First-principles data

Bi$_{2}$CuU in P4/nmm / GGA-PBEsol (remark: not the ground state) / lattice constant a: 4.501 Å / lattice constant c: 9.220 Å / density: 12.79 g/cm³ / mean distance to the nearest neighbour: 2.949 Å / shortest distance between two atoms: 2.762 Å